Simulation summary

We ran DFT-r2SCAN on Zn2InSbO6 (space group R3) (remark: without LO-TO splitting) and found that its highest Γ-point phonon frequency is 701 1/cm.
We ran DFT-r2SCAN on cadmium chlorapatite (Cd$_5$(PO$_4$)$_3$Cl) (remark: has imaginary modes; without LO-TO splitting) and found that its highest Γ-point phonon frequency is 1128 1/cm.
When TaRhGe (space group F$\bar{4}$3m) is calculated with DFT-r2SCAN (remark: without LO-TO splitting), the highest Γ-point phonon frequency is 240 1/cm.
When Sr2La2Cr3MoO12 (space group C2/m) is calculated with r2SCAN+U (remark: without LO-TO splitting), the highest Γ-point phonon frequency is 806 1/cm.
We ran DFT-r2SCAN on RbCa(NH$_2$)$_3$ (space group C2/c) (remark: has imaginary modes; without LO-TO splitting) and found that its highest Γ-point phonon frequency is 3493 1/cm.
We ran DFT-r2SCAN on Mn$_3$CrS$_6$ (space group R$\bar{3}$) (remark: without LO-TO splitting) and found that its highest Γ-point phonon frequency is 315 1/cm.
When AgCuIn$_2$Sn$_2$S$_8$ (space group Imm2) is calculated with DFT-r2SCAN (remark: without LO-TO splitting), the highest Γ-point phonon frequency is 372 1/cm.
When C12A7 (space group I$\bar{4}$) is calculated with DFT-r2SCAN (remark: without LO-TO splitting), the highest Γ-point phonon frequency is 933 1/cm.